{"compound": "AgLa₂F₈", "space_group": "C2/m, monoclinic", "method": "r²SCAN", "m*h,b [mₑ]": 6.7, "a-axis hole mass mh,a [mₑ]": 14}
{"compound": "C17H17N3O2", "space_group": "P-1", "method": "r²SCAN+rVV10", "average Bader charge of C [e]": 0.13, "average Bader charge of H [e]": 0.06, "average Bader charge of O [e]": -0.50, "average Bader charge of N [e]": -0.73}
{"compound": "Sr₂NiSe₃O₉", "space_group": "P1̄, triclinic", "method": "r²SCAN+U", "Ni 3d orbital occupancy per atom": 8.2, "centre of gravity of the occupied Ni 3d states with respect to the top of the valence band [eV]": -2.57, "Se 4p orbital occupancy per atom": 2.1, "centre of gravity of the occupied Se 4p states with respect to the top of the valence band [eV]": -4.96, "O 2p orbital occupancy per atom": 5.0, "centre of gravity of the occupied O 2p states with respect to the top of the valence band [eV]": -2.76}
{"compound": "TaNi12Si3", "space_group": "P4/mmm", "method": "r²SCAN", "reflectivity (450 nm) [%]": 56, "reflectivity (550 nm) [%]": 63, "reflectivity (633 nm) [%]": 67, "reflectivity (650 nm) [%]": 66}
{"compound": "Ti₃TeO₈", "space_group": "P1, triclinic", "method": "r²SCAN", "effective mass of electrons at an angle of 14° to [110] [mₑ]": 3.1, "effective mass of electrons at an angle of 12° to [11̄1] [mₑ]": 5.2, "effective mass of electrons at an angle of 15° to [101̄] [mₑ]": 8.5}
{"compound": "BeMgTe₂", "space_group": "Pmn2₁, orthorhombic", "method": "HSE06", "calculated band gap Eg [eV]": 2.72}
{"compound": "CaMg2I6", "space_group": "C2/m", "method": "r²SCAN shifted to the HSE06 gap with spin–orbit coupling", "refractive index at 589 nm in a direction 32° from the a axis": 2.05, "refractive index along the b axis at 589 nm": 2.09, "refractive index at 589 nm at 47° to the c axis": 2.09}
{"compound": "PdLa₂Si₂", "space_group": "C2/m, monoclinic", "method": "r²SCAN", "imaginary part of the dielectric constant due to interband transitions at 0.5 eV": 52, "imaginary part of the dielectric constant due to interband transitions at 0.75 eV": 29, "imaginary part of the dielectric constant due to interband transitions at 1 eV": 20, "imaginary part of the dielectric constant due to interband transitions at 1.25 eV": 18, "imaginary part of the dielectric constant due to interband transitions at 1.5 eV": 17, "imaginary part of the dielectric constant due to interband transitions at 2 eV": 17}